Calculated properties

crystal & space group & case & method & remark & result \\
\hline
ScZrIrAg & F-43m, No. 216 & neutral Zr antisite on the Ag site, supercell of 32 atoms & MS-PBEl & - & DOS near E$_F$ (about ±0.4 eV) 0.758 states/eV per atom \\
NiGaAlO$_4$ & Imma, No. 74 & neutral Ga antisite on the Ni site, supercell of 28 atoms & DD-RSH-CAM & not the ground state; doubtful: the moment doesn't fit the electron count, so bands are partly filled on this k-mesh & computed largest energy gap near the Fermi level 4.311 eV; computed E$_{gap}$ (HOMO-LUMO) 0.000 eV; cell spin magnetic moment 5.75 μB; largest local spin magnetic moment μ$_{spin}$ 1.833 μB \\
SrNbB$_4$ & Cmmm, No. 65 & - & PBEsol & - & volume 10.9 Å³/atom \\
(110)-oriented Ba$_9$Ga$_4$ surface & I4/m, No. 87 & 9.4 Å slab & HSE06 & doubtful: it includes the strain energy of another functional's geometry & γ$_{surf}$ 0.48 J/m² \\
Sr$_4$NiPd$_3$Se$_8$ & C2/m, No. 12 & - & PBEsol & - & formation energy -1.09 eV per atom \\
Ru$_3$AuAl$_4$ & Pmmm, No. 47 & Co substitutional on Ru (14-fold site), site fraction 1/12 & r2SCAN+rVV10 & - & DOS near E$_F$ (about ±0.4 eV) 0.206 states/eV per atom \\
CoNiSi$_4$ & Pmmn, No. 59 & Pd substitutional on Co, site fraction 1/4 & PBEsol & - & DOS near E$_F$ (about ±0.4 eV) 0.182 states/eV per atom \\
RuIr$_2$NiAl$_4$ & P4mm, No. 99 & - & r2SCAN & - & cell parameter a 2.981 Å; c-axis lattice parameter 11.67 Å \\
CaCu$_3$S$_3$ & R-3, No. 148 & Sr substitutional on Ca, site fraction 1/8 & r2SCAN & - & DOS near E$_F$ (about ±0.4 eV) 0.631 states/eV per atom \\
(001)-oriented BaAg$_4$As$_2$ surface & P4$_2$/mnm, No. 136 & 6.4 Å slab & r2SCAN & - & mean nearest-neighbour distance 2.703 Å; z$_{max}$ − z$_{min}$ of the slab's atomic positions 4.806 Å; minimum atomic pair distance r$_{min}$ 2.608 Å \\
PtAgCuAl$_9$ & P4mm, No. 99 & neutral Pt antisite on the Cu site, 48-atom cell, chemical potentials of the pure elements & PBEsol & - & formation energy E$_f$ -1.71 eV \\
SnSb$_2$Te$_4$ & R-3m, No. 166 & Na substitutional on Sb, site fraction 1/8 & r2SCAN+rVV10 & - & energy of substitution -1.18 eV \\